Computed values

With r²SCAN+rVV10, we obtain for orthorhombic Au2HgIn in Pmmn a bulk modulus of 78 GPa.